Computed values

monoclinic MnZr2S4 (space group Cm) was studied in r²SCAN, where its Mn 3d partial density of states at the Fermi level per eV per Mn atom equals 0.37, its Zr 4d partial density of states at the Fermi level per eV per Zr atom equals 0.52 and its S 3p partial density of states at the Fermi level per eV per S atom equals 0.047.
Within r2SCAN+U, orthorhombic Li5CrCl8 (space group Cmmm) is found to have an elastic constant C11 of 45.1 GPa, an elastic constant C12 of 15.6 GPa, an elastic constant C13 of 10.5 GPa, an elastic constant C22 of 46.4 GPa, an elastic constant C23 of 15.7 GPa and an elastic constant C33 of 58.1 GPa.
monoclinic Ni2ZnB (space group C2/m) was studied in r²SCAN, where its unscreened free-carrier plasma energy ħω_p equals 4.75 eV, its smallest principal Drude plasma energy ħω_p equals 3.21 eV, its lowest-energy plasmon equals 14.30 eV, its −Re(ε)/Im(ε) at a wavelength of 633 nm equals 0.01, its total solar absorptance of an opaque surface equals 42 % and its visible light transmittance of a 10 nm film equals 30 %.
Within HSE06, tetragonal In4GeSb2Po (space group I-42m) is found to have a computed band-gap energy of 0.00 eV.
monoclinic Li3NdY2Se6 (space group C2/m) was studied in r²SCAN (remark: 4f levels left out), where its E_hull equals 2 meV/atom and its D_calc equals 4.75 g/cc.
monoclinic Fe2GeI8 (space group C2/m) was studied in r2SCAN+U+rVV10, where its me*[001] equals 3.6 m_0, its electron effective mass along [010] equals 17 m_0 and its electron effective mass perpendicular to the bc plane equals 42 m_0.
Within r²SCAN, monoclinic La3Ir2Ga4 (space group C2/m) is found to have an interband contribution to ε2 at 0.5 eV of 66, an interband contribution to ε2 at 0.75 eV of 53, an interband contribution to ε2 at 1 eV of 43, an interband contribution to ε2 at 1.25 eV of 32, an interband contribution to ε2 at 1.5 eV of 25 and an interband contribution to ε2 at 2 eV of 13.
YMn4B (space group P6/mmm) was studied in r²SCAN, where its average Bader charge of Y equals 1.60 e, its average Bader charge of Mn equals -0.10 e and its average Bader charge of B equals -1.20 e.
orthorhombic Sc2ZrRh3 (space group Cmmm) was studied in r²SCAN, where its interband contribution to ε2 at 3 eV equals 8.0 and its interband contribution to ε2 at 5 eV equals 13.
Within r2SCAN+rVV10 shifted to the HSE06 gap, YIn3Se4 (space group R-3m) is found to have a real part of the refractive index at 589 nm with the electric field perpendicular to c of 3.65 and a refractive index nc at 589 nm of 2.92.
monoclinic V8C3N2 (space group C2/m) was studied in r²SCAN, where its electric field gradient Vzz at N equals -0.49 ×10²¹ V/m², its N-site field-gradient asymmetry parameter equals 0.81, its absolute value of eQV_zz/h at the nitrogen nucleus equals 0.244 MHz and its maximum nitrogen nuclear quadrupole resonance (NQR) frequency equals 0.233 MHz.
KHgBe2F8 (space group C2/m) was studied in r²SCAN, where its computed band-gap energy equals 0.23 eV.
tetragonal Mg5Ag3 (space group I4/mmm) was studied in r²SCAN, where its average Bader charge of Mg equals 1.38 e and its average Bader charge of Ag equals -2.29 e.
Within r2SCAN+rVV10, In2Te2Se (space group Cc) is found to have a hole mass along the b-axis of 0.39 m_0, a valence-band hole effective mass at an angle of 19° to c of 0.69 m_0 and a valence-band hole effective mass at an angle of 19° to the reciprocal axis a* of 2.1 m_0.
Na2PbTeO6 (space group Pnn2) was studied in r²SCAN, where its dNN(Te–O) equals 1.92 Å, its dNN(Pb–O) equals 2.14 Å and its dNN(Na–O) equals 2.19 Å.
Cs3ScS3 (space group C2/m) was studied in r2SCAN+rVV10, where its me* equals 1.60 m_0.
tetragonal V5Mo4Au (space group P4/mmm) was studied in r²SCAN, where its atomic volume equals 14.6 Å³/atom.
Within r²SCAN, Zr2PdAu3Al2 (space group P3m1) is found to have an elastic constant C11 of 231 GPa, an elastic constant C12 of 120 GPa, an elastic constant C13 of 101 GPa, an elastic constant C33 of 251 GPa, an elastic constant C44 of 55.4 GPa and an elastic constant C14 of 11.2 GPa.
Within r²SCAN, hexagonal Hf3Zr3CoGa2 (space group P-62m) is found to have a DOS at EF with SOC of 0.94 per eV per atom.
Within r²SCAN, CaCu2BS4 (space group I-42m) is found to have a mean Bader basin volume V_Bader of Ca of 13.1 Å^3, a mean Bader basin volume V_Bader of Cu of 13.2 Å^3, a mean Bader basin volume V_Bader of B of 3.5 Å^3 and a mean Bader basin volume V_Bader of S of 22.6 Å^3.
Within r²SCAN, tetragonal Hf4CuGe (space group I422) is found to have an average on-site plus induced spin moment μs per Hf of 0.13 Bohr magnetons and an average on-site plus induced spin moment μs per Cu of 0.06 Bohr magnetons.
Within r²SCAN, Sb-121 Moessbauer spectrometry of hexagonal Ta4C2SbP (space group P-6m2) is found to have a Sb IS vs. InSb of 1.04 mm/s, a quadrupolar coupling constant at the Sb nucleus of 4.79 mm/s, an electric field gradient Vzz at Sb of -10.9 ×10²¹ V/m² and a Sb-site field-gradient asymmetry parameter of 0.00.
Within r²SCAN, orthorhombic Ta3Nb3Ir2 (space group Pmm2) is found to have a mean Bader basin volume V_Bader of Ta of 15.2 Å^3, a mean Bader basin volume V_Bader of Nb of 14.5 Å^3 and a mean Bader basin volume V_Bader of Ir of 23.5 Å^3.
tetragonal La2AgAl7 (space group P-4m2) was studied in r²SCAN, where its spectral reflectance R(λ) at 450 nm equals 59 %, its spectral reflectance R(λ) at 550 nm equals 62 %, its spectral reflectance R(λ) at 633 nm equals 63 % and its spectral reflectance R(λ) at 650 nm equals 63 %.
tetragonal La2SbO (space group P4/nmm) was studied in r2SCAN+rVV10, where its L* (CIELAB colour) equals 62, its CIELAB a* equals -5, its b* value equals -6 and its chroma in the CIE L*a*b* colour space equals 8.
orthorhombic Ba2Ga (space group Pnma) was studied in r²SCAN, where its electric field gradient Vzz at Ga equals 4.87 ×10²¹ V/m², its Ga-site field-gradient asymmetry parameter equals 0.39, its absolute value of eQV_zz/h at the gallium nucleus equals 20.2 MHz and its maximum gallium nuclear quadrupole resonance (NQR) frequency equals 10.3 MHz.
monoclinic C13H19N3O5 (space group P21) was studied in r2SCAN+rVV10, where its mean Bader basin volume V_Bader of C equals 9.1 Å^3, its mean Bader basin volume V_Bader of H equals 4.4 Å^3, its mean Bader basin volume V_Bader of O equals 17.7 Å^3 and its mean Bader basin volume V_Bader of N equals 12.9 Å^3.
Within r2SCAN+rVV10 shifted to the HSE06 gap, monoclinic PbIn2Br2Cl2 (space group C2/m) is found to have a refractive index nc at 589 nm of 2.35, a nb(589 nm) of 2.41 and a refractive index along a* (λ = 589 nm) of 2.67.
tetragonal Ba2Pd4Sb3P (space group P-4m2) was studied in r²SCAN, where its width of the energy range where the principal components of Re ε differ in sign equals 0.00 eV and its avg. Im ε_inter for λ from 800 to 2500 nm equals 30.
tetragonal La2Au3GaAl4 (space group P-4m2) was studied in r²SCAN, where its ρ × λ (worst axis) equals 32.6 ×10⁻¹⁶ Ω m².
Within r²SCAN, cubic GdMgAg2 (space group Fm-3m) is found to have an unscreened free-carrier plasma energy ħω_p of 4.81 eV, a lowest-energy plasmon of 11.35 eV, a −Re(ε)/Im(ε) at a wavelength of 633 nm of 0.77, a total solar absorptance of an opaque surface of 36 %, a visible light transmittance of a 10 nm film of 45 % and an avg. Im ε_inter for λ from 800 to 2500 nm of 26.
Within r²SCAN, orthorhombic CaAg10Zn2 (space group Fmmm) is found to have a formation energy per atom of -0.09 eV atom⁻¹.